With r2SCAN+D3(BJ)-ATM, we obtain for P substituting for O (site 1 of 4) in monoclinic AlNbO$_4$ (1/32 substitution) a total spin magnetic moment of the cell of 1 μ_B and a largest local magnetic moment (spin contribution) of 0.423 μ_B. With DFT-HSE06, we obtain for C4 Cu1 N6 (P4$_2$/mnm) a power reflection coefficient at 589 nm of 7.103 %, a n at 589 nm of 1.727, an extinction coefficient κ (λ = 589 nm) of 0.000, a n at 193 nm of 2.065 and an extinction coefficient κ (λ = 193 nm) of 0.080. Calculations on the Ba1 Cu1 Sb1 Se3(010) surface (P2$_1$/m) (film thickness 4.1 Å) with HISS yield a calculated lowest direct band-gap energy E$_{dir}$ of 2.680 eV. Calculations on As1 Hf2 P7 Zr6 (Fmm2) (near configuration) with DFT-r2SCAN yield a shortest As–As distance of 3.722 Å.